Simulation summary

According to r2SCAN, the (111) surface of ScNi4Si2 (space group P42/mnm) (no spin) has a work function of 4.1 eV.
At the r2SCAN level, the (110) surface of Fe7As17 (space group C2/m, no. 12) shows a work function of 4.8 eV.
According to r2SCAN, the (114) surface of Nb2MnB4 (space group Immm, no. 71) has a work function of 3.9 eV.
According to r2SCAN, the (101) surface of Ca3GeS2 (space group Cmcm, no. 63) has a work function of 2.7 eV.
According to PBEsol, the (101) surface of LuCr2Ga4 (space group I4/mmm, no. 139) has a work function of 4.7 eV.
According to r2SCAN, the (001) surface of Fe7Co3Al10 (space group P2/m, no. 10) has a work function of 4.3 eV.
At the r2SCAN level, the (102) surface of YCoC (space group P42/mmc) shows a work function of 3.7 eV.
At the r2SCAN level, the (20-1) surface of Co6Al19 (space group C2/m, no. 12) (without spin polarization) shows a work function of 4.0 eV.
According to r2SCAN, the (111) surface of Ti2C (space group Fd-3m, no. 227) has a work function of 4.6 eV.
According to PBEsol, the (112) surface of ZrReN2 (space group Pnma, no. 62) has a work function of 4.1 eV.
At the r2SCAN level, the (111) surface of TiMnH (space group Pmma, no. 51) shows a work function of 4.1 eV.
According to r2SCAN, the (102) surface of BaLaV2O6 (space group P4/mmm, no. 123) has a work function of 3.8 eV.
At the r2SCAN+rVV10 level, the (10-1) surface of KNaHgGe (space group P21/m, no. 11) shows a work function of 2.2 eV.
At the r2SCAN level, the (112) surface of Ti2VMn2C2 (space group I4/mmm, no. 139) shows a work function of 3.7 eV.
According to PBEsol, the (102) surface of CrCoAl2 (space group P4/mmm, no. 123) has a work function of 4.6 eV.
At the r2SCAN level, the (01-18) surface of BaIn2Pb2Sb2 (space group R-3m, no. 166) shows a work function of 3.4 eV.
According to r2SCAN, the (101) surface of WNiBe (space group Pnma, no. 62) (without spin polarization) has a work function of 4.6 eV.
At the r2SCAN level, the (11-22) surface of TiCrSn4 (space group P6222, no. 180) shows a work function of 4.1 eV.
According to r2SCAN+rVV10, the (001) surface of Mn2ZnSn (space group Cmcm, no. 63) has a work function of 4.1 eV.
At the r2SCAN level, the (210) surface of AuZn (space group P213) shows a work function of 4.4 eV.
At the r2SCAN level, the (0001) surface of TiTa4C4As (space group P63/mmc, no. 194) shows a work function of 5.3 eV.
At the r2SCAN level, the (101) surface of tetragonal W5Si3 shows a work function of 4.7 eV.
At the r2SCAN level, the (02-21) surface of BaPd6TiSe2S6 (space group R-3) shows a work function of 4.4 eV.
At the r2SCAN level, the (110) surface of Fe3Rh (space group Fm-3m, no. 225) shows a work function of 4.7 eV.